Computed values

A surface Ti atom (bonded to H and 5 N; 0.1 Å below the adsorbate-free surface's top heavy atom; one of 2 alike) beside intact adsorbed SiH3(NiPr2) on bare (100) face of TiN (coverage = 0.86/nm2) was studied in PBEsol ΔSCF on r²SCAN+rVV10 geometries (remark: its lab check passed, but had no case like this; its calibration, in a metal, may not carry over), where its core-level Ti 2p3/2 binding energy (from the Fermi level, calibrated to one measured line) equals 454.78 eV.

A surface Ti atom (bonded to 2 H and 8 Si; level with the adsorbate-free surface's top heavy atom) beside intact adsorbed H2 on bare C54-phase TiSi2(001) (coverage = 0.64/nm2) was studied in r²SCAN ΔSCF on r²SCAN+rVV10 geometries (remark: its lab check passed, but had no case like this; the thin slab distorts; the surface is metastable, as it has a lower form; its calibration, in a metal, may not carry over), where its core-level Ti 2p3/2 binding energy (from the Fermi level, calibrated to one measured line) equals 453.72 eV.